{"formula": "β-Si3N4(0001) with 6.0 NH2 and 6.0 NH per nm²", "case": "etch step (*N)2(*NH)Si(NH2) + HI(g) → (*N)2(*NH)SiI + NH3(g) (HI replacing NH2), 1.50 nm² cell", "xc": "ωB97M-V//r2SCAN+rVV10", "remark": "not checked against measurements; a proton is already shared or passed in the adsorbed state", "pre-reaction adsorption energy, negative for a bound state [eV]": -1.16}
{"formula": "wurtzite gallium mononitride", "sg": "P6_3mc", "case": "pair made of boron substituting for gallium and beryllium at an interstitial site, charge +2, Cs symmetry, local vibrational mode: the 5th highest of 13", "xc": "r2SCAN", "remark": "may lie within the host's longitudinal optical band", "harmonic wavenumber ν̃ [1/cm]": 770, "harmonic vibrational frequency with the defect's ¹¹B replaced by ¹⁰B [1/cm]": 772}
{"formula": "single interstitial Zn atom in a-ZrB2", "case": "optimized from starting points in the largest free-volume pockets, avg. over sites", "xc": "r2SCAN", "remark": "a learned potential made the glass", "Zn Bader charge at the local minimum [e]": -0.19, "volume of the Bader basin of Zn at its resting site [Å³]": 13.4, "atomic magnetic moment of Zn at a local energy minimum [μ_B]": 0, "first-neighbour distance of the Zn atom at its local energy minimum [Å]": 2.12}
{"formula": "a single F adatom on bare ZrN(100)", "xc": "rev-vdW-DF2", "remark": "not checked against measurements; the program warned about an electronic state", "E_b of the adatom relative to the free atom (negative = bound) [eV]": -6.127}
{"formula": "thermal ALD recipe for Ru on Ru(10-11) that doses (η4-buta-1,3-diene)(η6-ethylbenzene)ruthenium(0), O2 and H2 in that order", "case": "doses: 10 Pa for 2 s then 100 Pa for 10 s then 100 Pa for 10 s, with 5 s purges, PhEt: ethylbenzene", "xc": "a mean-field microkinetic model on r2SCAN+rVV10//rev-vdW-DF2 (worse than guessing on published processes)", "remark": "this model missed its lab check; the precursor already loosens a ligand as it lands; the model has no sink for the precursor's carbon, so any that stays limits growth; saturation is unsure, as dense layers rebuild the surface; self-limited growth", "net Ru GPC at 200 °C [atoms/nm²]": 1.2, "net Ru GPC at 300 °C [atoms/nm²]": 1.5, "net Ru GPC at 400 °C [atoms/nm²]": 1.6}
{"formula": "reaction ZrCpCl3* + SiI3* → ZrCpCl2* + SiClI3* on Si-terminated ZrSi2(021) (axes c < a < b)", "xc": "RPBE//rev-vdW-DF2", "remark": "this method puts whole depositions too far uphill", "reaction energy E_rxn, non-interacting separate adsorbates [eV]": 0.69}
{"formula": "elementary step HCOOH* → HCO* + OH* over Mo(321) in the presence of 3.0 preadsorbed (CH3)3CN species per nm²", "case": "cell cross-section 1.67 nm^2", "xc": "rev-vdW-DF2", "remark": "this method missed its lab check on clean surfaces' barriers; the layer has a lower arrangement that the search missed; counts from the reactant's rearranged layer; the top may be too high, as its layer is in a higher form than the reactant's; the search may have missed a lower arrangement of the layer; the clean surface's cell may differ in width", "TS energy shift, covered minus clean surface, gas-referenced [eV]": 0.49}
{"formula": "amorphous SiO2/amorphous InGaZnO4 heterostructure", "case": "interstitial H (charge +1; 2.5 Å into the amorphous InGaZnO4 from the interface; nearest its centre are H at 0.0 Å, O at 1.0 Å and O at 1.7 Å) in a stack", "xc": "PBEsol on HSE06 geometries", "remark": "atoms' shifts narrowly missed their lab check; one small model of the interface", "defect-induced initial-state O 1s CLS of a single atom at 1.0 Å from the centre of the defect [eV]": 0.76, "defect-induced initial-state O 1s CLS of a single atom at 1.7 Å from the centre of the defect [eV]": 0.63, "defect-induced initial-state Zn 2p binding-energy shift for one atom 2.5 Å from the defect center (lower-valued of 2 site types at that distance) [eV]": 0.17, "initial-state Zn 2p core-level shift (CLS) in binding energy due to the defect for a single atom at 2.5 Å from its centre (higher in value of 2 inequivalent sites there) [eV]": 0.26, "defect-induced initial-state Zn 2p CLS of a single atom at 2.6 Å from the centre of the defect [eV]": 0.19, "defect-induced initial-state In 3d CLS of a single atom at 2.6 Å from the centre of the defect [eV]": 0.22}